Computed values

Formula & Theory & Remark & Result \\
\hline
Ca adatom on free-standing 1H-TaS$_{2}$ monolayer with a Ta monovacancy & rev-vdW-DF2 & not checked against measurements; a trap on the path costs more to leave; leaving the opening costs more & ΔE‡ for passage through the sheet, relative to the landing site 0.45 eV \\
one Sr atom on free-standing pristine monolayer 1H-MoS2 & r²SCAN+rVV10 & not checked against measurements; assumes that the spin changes freely & ΔE‡ for passage through the sheet, relative to the landing site 7.85 eV \\
single Re atom on S-deficient freestanding monolayer 1T-HfS$_{2}$, with a closest pair of S atoms removed from the top and bottom surfaces & HSE06+rVV10 on r²SCAN+rVV10 geometries & not checked against measurements; leaving the opening costs more & ΔE‡ for passage through the sheet, relative to the landing site 1.54 eV \\
single Sn atom on unsupported graphene with a six-carbon hole (one ring) functionalized with H, one per rim atom on all 6 rim atoms & RPBE on r²SCAN+rVV10 geometries & not checked against measurements & ΔE‡ for passage through the sheet, relative to the landing site 1.75 eV \\
lone Sn atom on a substrate-free h-BN monolayer having a single vacancy at an N site & RPBE on r²SCAN+rVV10 geometries & not checked against measurements & penetration barrier from above, relative to the landing site 5.27 eV; out-of-plane diffusion barrier across the sheet from the bottom side, from the landing site 5.27 eV \\
one Mg atom on free-standing monolayer 1T-ZrS2 with one S vacancy in the upper face & RPBE on r²SCAN+rVV10 geometries & not checked against measurements & penetration barrier from above, relative to the landing site 2.10 eV; out-of-plane diffusion barrier across the sheet from the bottom side, from the landing site 2.06 eV \\
one Sb atom on a perfect, vacancy-free 1H-NbS$_{2}$ ML sheet (freestanding) & r²SCAN+rVV10 on rev-vdW-DF2 geometries & not checked against measurements; noisy, as this method makes the sheet falsely magnetic & ΔE‡ for passage through the sheet, relative to the landing site 5.35 eV \\
single Pd atom on unsupported graphene with a six-carbon hole (one ring) functionalized with H, one per rim atom on all 6 rim atoms & RPBE on r²SCAN+rVV10 geometries & not checked against measurements & ΔE‡ for passage through the sheet, relative to the landing site 0.96 eV \\
one Li adatom on freestanding monolayer h-BN with a ring vacancy of six atoms whose 6 edge atoms each bear one H & RPBE on r²SCAN+rVV10 geometries & not checked against measurements & ΔE‡ for passage through the sheet, relative to the landing site 0.39 eV \\
V/1T-ZrS$_{2}$ monolayer with one upper-face S monovacancy (one V atom, no substrate) & r²SCAN+rVV10 & not checked against measurements; assumes that the spin changes freely & penetration barrier from above, relative to the landing site 1.88 eV; out-of-plane diffusion barrier across the sheet from the bottom side, from the landing site 2.41 eV \\
single Ta atom on unsupported 1H-phase WSe$_{2}$ monolayer with a pore left by removing one W and its full shell of six Se & r²SCAN+rVV10 & not checked against measurements; may not be converged; the empty opening is metastable; leaving the opening costs more & ΔE‡ for passage through the sheet, relative to the landing site 0.74 eV \\
one In atom on free-standing pristine monolayer 1T-PtSe2 & RPBE on r²SCAN+rVV10 geometries & not checked against measurements; a trap on the path costs more to leave & ΔE‡ for passage through the sheet, relative to the landing site 2.11 eV \\
one Sb atom on free-standing monolayer 1H-WSe2 with O in place of one Se of the upper face & r²SCAN+rVV10 & not checked against measurements; assumes that the spin changes freely & penetration barrier from above, relative to the landing site 5.31 eV; out-of-plane diffusion barrier across the sheet from the bottom side, from the landing site 5.16 eV \\
single Ta atom on a freestanding h-BN sheet, one layer thick, with a divacancy & HSE06+rVV10 on r²SCAN+rVV10 geometries & not checked against measurements; leaving the opening costs more & ΔE‡ for passage through the sheet, relative to the landing site 0.98 eV \\
one Fe atom on a perfect, vacancy-free 1H-MoTe$_{2}$ ML sheet (freestanding) & r²SCAN+rVV10 & not checked against measurements; a trap on the path costs more to leave; assumes that the spin changes freely & ΔE‡ for passage through the sheet, relative to the landing site 0.76 eV \\
Co single atom on defective free-standing 1H-WSe$_{2}$ monolayer with a four-atom vacancy (1 W + 3 neighbouring Se) cut from the upper side & rev-vdW-DF2 on r²SCAN+rVV10 geometries & not checked against measurements; assumes that the spin changes freely; leaving the opening costs more; this method shows no barrier at that structure & out-of-plane diffusion barrier across the sheet from the bottom side, from the landing site -0.03 eV \\
Pd adatom on free-standing 1H-MoS$_{2}$ monolayer with a Mo monovacancy & HSE06+rVV10 on r²SCAN+rVV10 geometries & not checked against measurements; a trap on the path costs more to leave; leaving the opening costs more; this method shows no barrier at that structure & ΔE‡ for passage through the sheet, relative to the landing site -0.01 eV \\
single Mn adatom on a free-standing pristine 1T-SnS$_{2}$ monolayer & HSE06+rVV10 on r²SCAN+rVV10 geometries & not checked against measurements; assumes that the spin changes freely & ΔE‡ for passage through the sheet, relative to the landing site 2.95 eV \\
single Mo adatom on a free-standing pristine 1T-TiS$_{2}$ monolayer & rev-vdW-DF2 on r²SCAN+rVV10 geometries & not checked against measurements & ΔE‡ for passage through the sheet, relative to the landing site 1.10 eV; penetration barrier through the sheet from the most stable site 1.67 eV \\
one Li atom on free-standing graphene with a divacancy whose 4 rim atoms each carry one H & HSE06+rVV10 on r²SCAN+rVV10 geometries & not checked against measurements & ΔE‡ for passage through the sheet, relative to the landing site 0.73 eV \\
single Sc atom on unsupported graphene with a six-carbon hole (one ring) functionalized with H, one per rim atom on all 6 rim atoms & rev-vdW-DF2 on r²SCAN+rVV10 geometries & not checked against measurements & ΔE‡ for passage through the sheet, relative to the landing site 1.00 eV \\
lone nickel (Ni) atom on free-standing monolayer h-BN with an isolated B vacancy, lattice stretched 2% in both in-plane directions & r²SCAN+rVV10 & not checked against measurements; leaving the opening costs more & ΔE‡ for passage through the sheet, relative to the landing site 0.74 eV \\
single V atom on a freestanding h-BN sheet, one layer thick, with one N atom removed & rev-vdW-DF2 on r²SCAN+rVV10 geometries & not checked against measurements; the top is a crossing of two electronic states; a trap on the path costs more to leave; from below, a trap on the path costs more to leave; assumes that the spin changes freely; leaving the opening costs more & penetration barrier from above, relative to the landing site 1.50 eV; out-of-plane diffusion barrier across the sheet from the bottom side, from the landing site 1.50 eV \\
Rh/1H-WS$_{2}$ monolayer with one upper-face S monovacancy (one Rh atom, no substrate) & r²SCAN+rVV10 & not checked against measurements & penetration barrier from above, relative to the landing site 5.66 eV; out-of-plane diffusion barrier across the sheet from the bottom side, from the landing site 3.63 eV \\
one Al atom on free-standing graphene with a single C vacancy, at 4% biaxial tension & HSE06+rVV10 on r²SCAN+rVV10 geometries & not checked against measurements; leaving the opening costs more & ΔE‡ for passage through the sheet, relative to the landing site 0.00 eV \\
isolated Rh atom on free-standing monolayer 1H-MoS$_{2}$ with one ring bounded by three vacant S columns & RPBE on r²SCAN+rVV10 geometries & not checked against measurements; assumes that the spin changes freely; leaving the opening costs more & ΔE‡ for passage through the sheet, relative to the landing site 1.29 eV \\
Mo single atom on a free-standing 1H-WSe$_{2}$ monolayer with a single O-for-Se substitution in the top Se layer & RPBE on r²SCAN+rVV10 geometries & not checked against measurements; assumes that the spin changes freely & penetration barrier from above, relative to the landing site 0.60 eV; out-of-plane diffusion barrier across the sheet from the bottom side, from the landing site 0.59 eV \\
single Ru atom on unsupported single-vacancy (SV) graphene, one C removed and the 3 vacancy-edge atoms exchanged for N & r²SCAN+rVV10 & not checked against measurements & ΔE‡ for passage through the sheet, relative to the landing site 3.18 eV \\
lone Bi atom on a substrate-free h-BN monolayer having a single vacancy at an N site & HSE06+rVV10 on r²SCAN+rVV10 geometries & not checked against measurements & penetration barrier from above, relative to the landing site 7.72 eV; out-of-plane diffusion barrier across the sheet from the bottom side, from the landing site 7.72 eV \\
one Rh atom on a perfect, vacancy-free 1H-MoTe$_{2}$ ML sheet (freestanding) & HSE06+rVV10 on r²SCAN+rVV10 geometries & not checked against measurements; a trap on the path costs more to leave & ΔE‡ for passage through the sheet, relative to the landing site 0.98 eV \\
In/1T-PtS$_{2}$ monolayer with one upper-face S monovacancy (one In atom, no substrate) & RPBE on r²SCAN+rVV10 geometries & not checked against measurements & penetration barrier from above, relative to the landing site 2.55 eV; out-of-plane diffusion barrier across the sheet from the bottom side, from the landing site 2.31 eV \\
lone iridium atom on a free-standing one-layer 1H-WS$_{2}$ membrane with a small pore of two neighbouring missing S columns & rev-vdW-DF2 on r²SCAN+rVV10 geometries & not checked against measurements; leaving the opening costs more & ΔE‡ for passage through the sheet, relative to the landing site 1.27 eV \\